Calculated properties

CuRuO<sub>4</sub> [Pnc2] | r2SCAN+rVV10 | shear modulus μ 87 GPa | modulus of elasticity 228 GPa
Pr<sub>2</sub>WN<sub>4</sub> [Fddd] | r²SCAN | shear modulus μ 41 GPa | modulus of elasticity 112 GPa
Sm<sub>2</sub>Te<sub>3</sub> [Pnma] | r2SCAN+rVV10 | shear modulus μ 30 GPa | modulus of elasticity 77 GPa
CdInAlS<sub>4</sub> [I-4] | r2SCAN+rVV10 | shear modulus μ 18 GPa | modulus of elasticity 47 GPa